chalcopyrite CdGeP$_2$, N$_{\mathrm{P}}$, 1 in 16 / MACE-MPA-0 (machine-learned potential) / ΔE$_{sub}$: 0.70 eV
Mg3Zr2 (R-3m), Ti substituting for Zr, 1 in 14 / TM (remark: doubtful: it includes the strain energy of another functional's geometry) / ΔE$_{sub}$: 0.12 eV
Ni3Ga2Al (P-3m1), Zn substituting for Ga, 1 in 12 / PBEsol / ΔE$_{sub}$: 0.22 eV
ilmenite-type ZnSnO$_3$, Zr$_{\mathrm{Zn}}$, 1 in 8 / r²SCAN+rVV10 / ΔE$_{sub}$: -3.17 eV
tetragonal Ta$_4$Mo$_5$ (I4/mmm), Hf$_{\mathrm{Ta}}$, 1 in 12 / HSE06 / ΔE$_{sub}$: 0.74 eV
trigonal GaGeO$_3$ (P$\bar{3}$1m), Si$_{\mathrm{Ga}}$, 1 in 6 / PBEsol / ΔE$_{sub}$: -0.58 eV
orthorhombic Ti$_3$Pt$_2$Zn (Pmma), Hf$_{\mathrm{Ti}}$ (next to 4 Pt, 4 Ti and 4 Zn), 1 in 12 / LDA (remark: doubtful: it includes the strain energy of another functional's geometry) / ΔE$_{sub}$: 0.17 eV
cubic SrGeO$_3$, Zr$_{\mathrm{Sr}}$, 1 in 8 / MACE-MPA-0+D3(BJ) (machine-learned potential) / ΔE$_{sub}$: 1.21 eV
tetragonal Hg$_2$SiS$_4$ (I$\bar{4}$), Al$_{\mathrm{Hg}}$ (site 2 of 2), 1 in 10 / r2SCAN / ΔE$_{sub}$: -1.20 eV
monoclinic In$_5$GaPSb$_5$ (Cm), Cd$_{\mathrm{In}}$ (site 1 of 5), 1 in 15 / PET-OMat-S+D3(BJ) (machine-learned potential) / ΔE$_{sub}$: 0.35 eV
monoclinic Ca$_3$V$_2$O$_8$ (C2/m), Nb$_{\mathrm{V}}$, 1 in 8 / r2SCAN / ΔE$_{sub}$: -0.17 eV
6R-CaSi$_2$ (R$\bar{3}$m), Sr$_{\mathrm{Ca}}$, 1 in 8 / LDA (remark: doubtful: it includes the strain energy of another functional's geometry) / ΔE$_{sub}$: 0.16 eV